Calculated properties

1. bare monoclinic HfO2(001), surface Hf atom (bonded to 6 O, and to Cl of the adsorbate; 1.2 Å below the adsorbate-free surface's top heavy atom) beside intact adsorbed BCl3, coverage 0.95 per nm²: PBEsol ΔSCF on r2SCAN+rVV10 geometries (remark: its lab check passed, but had no case like this; the surface is metastable, as it has a lower form; its calibration, in a metal, may not carry over; at best metastable, as a reacted form is lower; a bond of the surface opens; less sure for a transition metal in a compound) core-level Hf 4f7/2 binding energy (from the vacuum level of the adsorbate-free surface, calibrated to one measured line) 22.03 eV
2. germanium substituting for gallium near the interface of amorphous Al2O3 on amorphous InGa3Zn2O8, 0.6 Å into the amorphous InGa3Zn2O8 from interface 1, at a site bonded to 4 O, Fermi level at the VBM of amorphous InGa3Zn2O8, against Ge and α-Ga: HISS (remark: one site in one model; a hybrid's energy for a metal is a doubtful reference; not checked against measurements) formation energy (charge +1) -2.37 eV, formation energy (charge 0) 2.49 eV, formation energy (charge -1) 5.94 eV
3. bixbyite In2O3 [Ia-3], Zn on In's site next to a vacancy of In, on the In site with 6 O neighbours at a mean 2.18 Å and the In site with 6 O neighbours at a mean 2.19 Å, net spin 2 μB at charge 0 and 1 μB at charge -1: HSE06 (remark: the host also self-traps holes; such energies were too low in their lab check) vertical emission energy if radiative (hole capture at charge -1) 0.32 eV
4. hydroxylated (0001) surface of wurtzite ZnO with 5.6 bridging OH groups per nm², In atom (in C10H14InO4; bonded to 4 O, and to 2 O of the surface) of the adsorbed product of the step O-H* + In(acac)3 → O-In(acac)2* + Hacac, adsorption density 0.92 nm⁻²: r2SCAN ΔSCF on r2SCAN+rVV10 geometries (remark: not checked against measurements; the slab has an unscreened polarization field; the product may have lower forms) core-level In 3d5/2 binding-energy shift (relative to In bonded to 6 O in gaseous In(acac)3) -2.01 eV, initial-state part of the In 3d5/2 shift (relative to In bonded to 6 O in gaseous In(acac)3) -1.01 eV, final-state (screening) part of the In 3d5/2 shift (relative to In bonded to 6 O in gaseous In(acac)3) -1.00 eV
5. Ca-doped rock-salt BaO (4 Ca replacing Ba in 16 formula units), quasi-random site occupation (one cell), zero-stress geometry: HSE06 on r2SCAN+rVV10 geometries (remark: not checked against measurements) energy relative to 0.75 rock-salt BaO + 0.25 rock-salt CaO 143.2 meV per formula unit
6. Si, Co interstitial, charge 0, spin 1/2, about D3d symmetry, nucleus: Si with 4 Si at 2.35 to 2.36 Å, 7.05 Å from the atom with the most spin, mean of 12 alike: DD-PBE0 on HSE06 geometries (remark: not HSE06's ground state) net spin on the atom (in its Voronoi cell) 0.001 electrons
7. an extra Ir atom in amorphous ZrSiO4, charge +2, mean over cells' lowest sites: r2SCAN (remark: this method missed its lab check; a learned potential made the glass) distance from Ir to its nearest atom 1.98 Å
8. NbF5 on Si-terminated NbSi2(10-12) with 6.5 preadsorbed CH3 per nm², cell cross-section 1.53 nm^2: rev-vdW-DF2 (remark: the surface itself rearranges; an adsorbed state may be short-lived; may include a further rebuilding of the surface) net Bader charge on the adsorbate -0.28 e, work function change on adsorption 0.49 eV, highest harmonic wavenumber of the adsorbate 694 cm-1
9. a-In-Zn-O (cation ratio In:Zn = 1:2), O atom (bonded to 1 In and 2 Zn; 2.53 Å from the defect) at an O vacancy with two H 4.1 and 4.2 Å away (charge 0; as two H on metals; the missing O was bonded to 4 In; the metals nearest to the vacant site are In at 2.3 Å, In at 2.6 Å, In at 2.6 Å, In at 2.8 Å and Zn at 3.0 Å): r2SCAN (remark: such values missed their lab check; a learned potential made the glass) quadrupole coupling C_Q of ¹⁷O 4.17 MHz, field-gradient asymmetry η 0.47
10. CuInP2S6-type monolayer of CuGaP2S6 at the transition state of uniform polarization reversal, the polar form is taken with its dipole pointing up, doped by two symmetric gates, carriers at 300 K, atoms held fixed: PBEsol (remark: not checked against measurements) electronic free energy relative to its polar form with 10×10¹³ holes per cm² 19.43 meV per 10-atom cell, electronic free energy relative to its polar form with 3×10¹³ holes per cm² 131.48 meV per 10-atom cell, electronic free energy relative to its polar form with 1×10¹³ holes per cm² 168.80 meV per 10-atom cell, electronic free energy relative to its polar form with no carriers 188.41 meV per 10-atom cell, electronic free energy relative to its polar form with 1×10¹³ electrons per cm² 186.13 meV per 10-atom cell, electronic free energy relative to its polar form with 3×10¹³ electrons per cm² 179.38 meV per 10-atom cell
11. bare monoclinic ZrO2(-111), F atom (in F3S; bonded to S, and to Zr of the surface; F-S 1.81 Å, F-surface Zr 2.29 Å) of reacted SF4 (split into F3S (on O and Zr) and F (on Zr)), coverage 0.75 per nm²: HSE06 ΔSCF on r2SCAN+rVV10 geometries (remark: its lab check passed, but had no case like this; other products may be lower) core-level F 1s binding energy (from the vacuum level of the adsorbate-free surface, calibrated to one measured line) 690.86 eV
12. single Mo adatom on Cu(111) with W in a quarter of its top layer: r2SCAN+rVV10 (remark: not checked against measurements; the search for paths was incomplete; the adatom is metastable, as it's lower once it enters or rearranges the surface; it may sink or react before it hops; functionals disagree on its spin; the added element's arrangement is assumed) hopping diffusion barrier in the easiest direction 0.579 eV
13. CoSi [P213], isolated 1.75 nm thick (100) slab, ordered adsorption of 5.2 H atoms per nm² on the upper surface of a film 32 atomic layers thick, both surfaces ending in Co/Si and cut 0.87 Å above the next Co/Si layer, current flow at 300 K along the in-plane <100> direction that conducts better: RPBE on rescaled r2SCAN geometries (remark: not checked against measurements; functionals differ widely on its moments) ballistic conductance per width (Fermi level shifted by -0.2 eV) 6.13 G₀/nm, ballistic conductance per width (Fermi level shifted by -0.1 eV) 4.80 G₀/nm, ballistic conductance per width (Fermi level shifted by +0.1 eV) 4.74 G₀/nm, ballistic conductance per width (Fermi level shifted by +0.2 eV) 4.80 G₀/nm
14. the aqueous conversion of [Ni(C3H4N2)2(OH)(H2O)3]⁺ (octahedral, triplet, ligand bound by 2 ring N, protonated at ring N ×2) to [Ni(C3H4N2)2(OH)(H2O)]⁺ (square planar, singlet, ligand bound by 2 ring N, protonated at ring N ×2), balanced by liquid water; ligand, in any protonation state: pyrazole: PBE0-D3(BJ)/SMD//B3LYP-D4 with no outer waters (remark: not checked against measurements) standard Gibbs energy change at 25 °C 65.6 kJ/mol
15. Mo [Im-3m], Ni-C pair (Ni on Mo's site and interstitial C), 108-site supercell, 1.96 Å apart, sharing 4 host neighbours, C beside 4 Mo: PBEsol on rescaled r2SCAN geometries (remark: not checked against measurements; the interaction reaches far, so further shells and periodic images may matter) binding energy (positive if they attract) 0.027 eV
16. RuSi [Pm-3m], [211] tensile deformation with full transverse and shear relaxation: r2SCAN distance between the Ru-Si neighbours that the load stretches most (at 0% tensile strain) 2.523 Å, distance between the Ru-Si neighbours that the load stretches most (at 1% tensile strain) 2.548 Å, distance between the Ru-Si neighbours that the load stretches most (at 2.5% tensile strain) 2.585 Å, distance between the Ru-Si neighbours that the load stretches most (at 5% tensile strain) 2.648 Å
17. cubic Y2O3 [Ia-3], pair made of an Al substitutional on Y and a N substitutional on O, charge +2, C1 symmetry, local vibrational mode: the 3rd highest of 5, shared by the defect's Al and N: r2SCAN (remark: its lab check passed, but had no case like this) harmonic wavenumber 688 cm-1, harmonic wavenumber (¹⁵N in place of ¹⁴N at the defect's N) 680 cm-1
18. formation of GeF(GeH3)3 and GeH3(OH) from HF and Ge(GeH3)3(OGeH3) in aqueous solution, solutes in molecular (undissociated) form, 1 M in pure water, implicit solvation only: r2SCAN-D4/SMD//B3LYP-D4 (remark: checked against only a few measurements; the continuum hydrates HF too weakly) Gibbs energy of reaction at 25 °C -38.9 kJ/mol
19. bare Ru(0001), band of the symmetric Mo-O stretch of O bonded to Mo and Ru (one mode per cell) at the reacting site before the step MoO2Cl* → MoO2* + Cl* (earlier: MoO2Cl2 dissociates at its bond to Cl), 1.0 nm² cell: PBEsol (remark: such values missed their lab check in r2SCAN+rVV10) harmonic wavenumber 774 cm-1
20. hydrogen loss from adsorbed HCOOH (HCOOH* → COOH* + H*) on the Ir(111) slab carrying 1.9 preadsorbed C5H4Me groups per nm², cell cross-section 1.61 nm^2: RPBE//rev-vdW-DF2 (remark: not checked against measurements) reaction energy (each species adsorbed separately) -0.62 eV
21. SiC [P63mc], Mo on Si's site at the Si core of the Frank partial of vacancy type, 4H polytype, Burgers vector 1/4[0001], line along ⟨11-20⟩, fault plane (0001), lowest core structure found, one defect per 12.3 Å of line: HSE06 on r2SCAN geometries (remark: the same calculation in r2SCAN missed its lab check in Si) binding energy to the dislocation (positive if they attract, Fermi level 0.59 eV above the valence band) 1.50 eV, binding energy to the dislocation (positive if they attract, Fermi level 2.27 eV above the valence band) 1.38 eV
22. a-SiO2/a-InGaZnO4 stack, Ga atom (bonded to 3 O at 1.80 to 1.83 Å and 1 F at 1.91 Å; bonded to the added F; 5.8 Å into the amorphous InGaZnO4 from the interface) at an O vacancy with added F (charge +1; 6.4 Å into the amorphous InGaZnO4 from the interface) in a stack: PBEsol ΔSCF on HSE06 geometries (remark: atoms' shifts narrowly missed their lab check; one small model of the interface) core-level Ga 2p binding-energy shift (relative to the mean line inside the amorphous InGaZnO4 without the defect) 0.54 eV, initial-state part of the Ga 2p shift (relative to the mean line inside the amorphous InGaZnO4 without the defect) 0.47 eV, final-state (screening) part of the Ga 2p shift (relative to the mean line inside the amorphous InGaZnO4 without the defect) 0.07 eV
23. amorphous oxide with a metal composition of In:Ga:Zn = 1:1:2, O atom (bonded to 2 In and 1 Ga; 3.91 Å from the defect) at an O vacancy holding two H (charge +2; as one H on metal and a hydroxyl; the missing O was bonded to 1 In, 1 Ga and 2 Zn; nearest metals Zn at 2.0 Å, Zn at 2.0 Å, In at 2.2 Å, Ga at 2.4 Å and Zn at 3.4 Å): r2SCAN (remark: such values missed their lab check; a learned potential made the glass) quadrupole coupling C_Q of ¹⁷O 5.75 MHz, field-gradient asymmetry η 0.60
24. GaN(0001), with H on three in four of the top Ga atoms, recoil ejection of GaH from the surface, COM kick to GaH along the outward normal, E_recoil = 9.915 eV, 3 Ga-N bonds to slab, group's Ga at depth 1.55 Å from topmost atom, A_cell = 1.05 nm², T = 0 K, one run: r2SCAN molecular dynamics force pulling the GaH back (at 10.3 fs) 4.56 eV/Å, force pulling the GaH back (at 22.3 fs) 5.72 eV/Å, force pulling the GaH back (at 35.8 fs) 5.50 eV/Å, force pulling the GaH back (at 58.3 fs) 1.80 eV/Å, force pulling the GaH back (at 97.3 fs) 0.61 eV/Å
25. a-In-Ga-O (cation ratio In:Ga = 1:5), In atom (with a share of the trapped electrons; neighbours O at 2.11, 2.15, 2.17 and 2.32 Å; nearest metal Ga at 2.62 Å; 2.23 Å from the defect) at an O vacancy (charge 0; the missing O was bonded to 2 In and 2 Ga; nearest metals Ga at 1.0 Å, Ga at 2.2 Å, In at 2.2 Å, In at 2.8 Å and Ga at 3.2 Å): LAK on r2SCAN geometries (remark: such values missed their lab check, which had only other elements; a learned potential made the glass) quadrupole coupling C_Q of ¹¹⁵In -262 MHz, field-gradient asymmetry η 0.74
26. h-BN-like ZnO with 25% Cd substitution on the cation sublattice, layers constrained to be planar, +3% biaxial strain relative to the wurtzite phase's (0001) plane, one Zn36Cd12O48 SQS cell: r2SCAN+rVV10 (remark: not checked against measurements) energy relative to the wurtzite film 97.9 meV per formula unit
27. SiHBr2(ads) → SiHBr(ads) + Br(ads) on Si-terminated tetragonal WSi2(112): RPBE//rev-vdW-DF2 (remark: no saddle, as the path falls straight to the products) energy of the proposed path's top above the adsorbed reactant 0.34 eV
28. a free-standing (001) film of 6 cation layers cut from monoclinic (P21/c) Hf0.5Zr0.5O2, Hf and Zr in alternate planes, 2×1 cell, bare, doped with 1 La for Hf and 1 F for O per 53 Å² cell, dopants in the second cation layer at the face with the lower vacuum level before doping: PBEsol on r2SCAN+rVV10 geometries (remark: the same calculation in r2SCAN+rVV10 missed its lab check) segregation energy from the film's middle (negative if favorable) -0.418 eV per La
29. Al [Fm-3m], Ar interstitial, Ar on the Al site with that Al pushed off-site, p(Ar) = 1 bar, provided no compound forms: r2SCAN+rVV10 on rescaled r2SCAN geometries (remark: not checked against measurements; the small cell strains the interstitial, raising its energy) log10 of the solubility in Ar atoms per host atom (100 °C) -117.7, log10 of the solubility in Ar atoms per host atom (400 °C) -67.7, log10 of the solubility in Ar atoms per host atom (800 °C) -44.4
30. the reaction Rh(cyclo[CH2CHCHCHCHCH])* → Rh* + cyclo[CH2CHCHCHCHCH]* on Rh(100): rev-vdW-DF2 (remark: this method missed its lab check; a bond is so stretched that an adsorbate may be little more than its pieces) activation barrier from the adsorbed reactant 0.28 eV
31. fluorinated MgO(111), with 13.1 F per nm², reaction Mg* + F* + HCl(g) → MgCl* + HF(g) at a top Mg atom (originally bonded to 3 O and 3 F), 1.22 nm^2 surface supercell: HSE06-D3(BJ)//r2SCAN+rVV10 (remark: not checked against measurements) reaction energy of the ligand's uptake 0.51 eV
32. N on O's site near the interface of amorphous Al2O3 on amorphous InGaZnO4, 6.5 Å into the amorphous InGaZnO4 from interface 1: HSE06 (remark: one site in one model; the glass itself may hold the carrier; includes a wider rearrangement of the stack; a lower state of another sort isn't counted; an unsure charge correction; its depth differs with its charge; this method missed its lab check) transition level above valence band of amorphous InGaZnO4 (+5/+3) 1.80 eV